DFT results

Q: What does HSE06 on r2SCAN geometries give for an O atom (bonded to 2 In and 2 Zn at 1.90 to 2.19 Å) in amorphous In-Zn oxide (In:Zn = 1:3) (defect-free, quenched sample 2) (remark: such values missed their lab check; a learned potential made the glass)?
A: The ¹⁷O NMR quadrupolar coupling parameter C_Q is 2.57 MHz.

Q: What does RPBE//rev-vdW-DF2 give for the reaction Ni(CH2CHCH2)2* → Ni(CH2CHCH2)(CH2CHCH)* + H* on Si-terminated NiSi2(111)?
A: The activation barrier relative to the adsorbed reactant is 1.41 eV and the Ea,app (from the gas-phase reactant) is -0.11 eV.

Q: What does r2SCAN+rVV10 give for a free-standing HfO2 slab (parent phase: polar orthorhombic Pca21, orientation: (111), cation layers: 6) (polar c axis, 1×2 supercell, 2 OH⁻ adsorbed on the positive surface and as many H⁺ on the negative surface per 90 Å² cell) (remark: not checked against measurements)?
A: The mean metal–OH distance for OH bonded to 2 metal atoms at the positive polar face is 2.22 Å and the mean Bader charge on OH bonded to 2 cations at the positive polar face is -0.69 e.

Task: estimate the ωB97M-V//ωB97X-D3(BJ) result for RhCl(PF3)2 + Si2H6 → Rh(SiH3)(PF3)2 + SiH3Cl (silylation, gas phase).
Answer: Eckart tunnelling correction κ for the highest-energy TS at 100 °C 1, Eckart tunnelling correction κ for the highest-energy TS at 200 °C 1, Eckart tunnelling correction κ for the highest-energy TS at 300 °C 1 and Eckart tunnelling correction κ for the highest-energy TS at 400 °C 1

Q: What does PBE0-D3(BJ)/SMD//B3LYP-D4 give for the aqueous reaction H3PO4 + Al(OH)2(OAlF(OH)(H2O))(H2O) → P(O)(OH)2(OAlF(OH)(H2O)) + Al(OH)3(H2O) (undissociated molecules at 1 mol/L in pure water, no explicit solvent) (remark: checked against only a few measurements)?
A: The ΔG at 25 °C is 4.1 kJ/mol.

Q: What does r2SCAN+rVV10 give for the etch step (*O)3Si(OH) + HF(g) → (*O)3SiF + H2O(g) (HF replacing OH) on α-cristobalite SiO2(101) with 4.9 single silanols per nm² (1.63 nm² cell)?
A: The Si-F distance of the newly formed bond in the product is 1.57 Å.

Task: estimate the r2SCAN+rVV10//rev-vdW-DF2 result for CH3O adsorbate on Si-terminated RhSi(011) with the MnP structure (lattice axes b < a < c) (remark: the same calculation in rev-vdW-DF2 missed its lab check).
Answer: formation energy E_f with respect to gaseous CH4, H2O and H2 -0.20 eV

Q: What does harmonic transition-state theory on rev-vdW-DF2 give for the reaction cyclo[C(CHC)CHCCHCHCH]* + O* → cyclo[C(CHC)CCCHCHCH]* + OH* on Ru(0001) (remark: this method missed its lab check on barriers; a much lower path may exist)?
A: The log10 of the forward rate constant in s⁻¹ at 200 °C, per site at unit coverages is -7.8, the log10 of the forward rate constant in s⁻¹ at 300 °C, per site at unit coverages is -3.9, the log10 of the forward rate constant in s⁻¹ at 400 °C, per site at unit coverages is -1.2 and the log10 of the backward rate constant in site⁻¹ s⁻¹ at 300 °C and unit coverages is 3.3.

Q: What does LDA on r2SCAN+rVV10 geometries give for the Al(001)/P4mm-PbTiO3(001)/Al(001) junction in short circuit (17 cation planes thick, ending in TiO2, fcc Al strained to fit the film, abrupt single-domain model) (remark: the same calculation in r2SCAN+rVV10 missed its lab check; sensitive to the k-mesh; carriers spilled into the film in r2SCAN+rVV10, so barriers and fields reflect a pinned band edge, not the interface; includes any change in the interface's bonding)?
A: The n-type Schottky barrier for P away from the electrode relative to P toward it is 0.18 eV.

Task: estimate the ωB97M-V//ωB97X-D3(BJ) result for the gas-phase electron-impact dissociative ionization BHF2 + e⁻ → H⁺ + BF2 + 2e⁻ (remark: not checked against measurements).
Answer: thermodynamic threshold (T = 0 K) 18.12 eV

Task: estimate the HSE result for a gallium-for-carbon substitution in 3C-silicon carbide in F-43m.
Answer: nearest-neighbor Ga-Si distance (charge state +3) 2.26 Å, displacement of Ga from the lattice site in charge state +3 0.13 Å, nearest-neighbor Ga-Si distance (charge state +2) 2.26 Å, displacement of Ga from the lattice site in charge state +2 0.00 Å, nearest-neighbor Ga-Si distance (charge state +1) 2.18 Å and displacement of Ga from the lattice site in charge state +1 0.06 Å

Q: What does HSE give for a nitrogen-for-oxygen substitution complexed with hydrogen at an interstitial site in bixbyite indium(III) oxide (charge +1, spin 1/2, about C1 symmetry, nucleus: In with 5 O at 2.09 to 2.20 Å and 1 N at 2.55 Å, 2.55 Å from the atom with the most spin) (remark: this charge is never the stable one; the isotropic part lacks core polarization)?
A: The A_iso(¹¹⁵In) is -194 MHz and the ¹¹⁵In dipolar hyperfine coupling T (A∥ = A_iso + 2T) is 11.6 MHz.

Q: What does r2SCAN ΔSCF give for a boron substitutional complexed with a tin substitutional in diamond-cubic germanium in Fd-3m (at the measured lattice, charge -1, atom: B with 3 Ge at 2.12 Å and 1 Sn at 2.30 Å, part of the defect) (remark: such values missed their lab check, which had only other elements; one k-point can split like atoms by about 0.3 eV)?
A: The B 1s core-level shift with respect to B_Ge in the -1 charge state is -0.18 eV, the initial-state B 1s binding-energy shift with respect to the B_Ge defect with charge -1 is -0.15 eV and the final-state contribution to the B 1s core-level shift relative to B on the Ge site in charge state -1 is -0.03 eV.

Task: estimate the r2SCAN+rVV10 result for tBuOH adsorbed on bare α-Al2O3(0001) (molecular adsorption, coverage 0.73 nm⁻²).
Answer: minimum O-Al distance between adsorbate O and surface Al 1.88 Å and largest change in C-O bond length on adsorption 0.055 Å

Task: estimate the rev-vdW-DF2 result for gaseous CoC4O4, the monomer of Co2(CO)8 (from the crystal with space group P21/m, 4 formula units per primitive cell).
Answer: electric dipole moment 0.00 D and lowest harmonic vibrational frequency 43 cm-1

Task: estimate the harmonic transition-state theory on RPBE//rev-vdW-DF2 result for the reaction ZrCl4* → ZrCl3* + Cl* on Si-terminated ZrSi2(021) (axes c < a < b) (remark: the barrier may be too low, as DFT didn't follow the whole path).
Answer: log10 k_fwd (s⁻¹) at 200 °C 13.0, log10 k_fwd (s⁻¹) at 300 °C 13.1, log10 k_fwd (s⁻¹) at 400 °C 13.1, log10 of the backward rate constant in site⁻¹ s⁻¹ at 300 °C and unit coverages 6.1 and log10 of the reaction probability per incident gas molecule at 300 °C -5.3